DFT results

PBEsol on HSE06 geometries run on cubic diamond (C), point defect Zn(C), +1 charge state, S = 3/2, nearly tetrahedral (Td) symmetry (remark: such values missed their lab check; not corrected for spin contamination; values under 150 MHz may be the supercell's) finished: axial ZFS DSS from the spin-spin interaction alone = 0.00 MHz, unsigned ZFS E value (electron spin dipolar term only) = 0.00 MHz
LC-ωPBE-D3(BJ)/SMD//B3LYP-D4 run on H₃O⁺-assisted Si–O bond cleavage by HF in the low-k organosilicate cluster model Si(CH₃)F₂-OSiH₃ in aqueous solution, with 3 extra water molecules treated explicitly, 1 mol L⁻¹ preassembled etchant, via an associative pathway (remark: this method missed its lab check) finished: Gibbs energy of activation at 25 °C taken as the largest increase from the reactants or any preceding minimum = 69.7 kJ mol⁻¹, common logarithm of the transition-state theory (TST) rate per bond per second with 1 molar pre-associated etchant at 25 °C = 0.6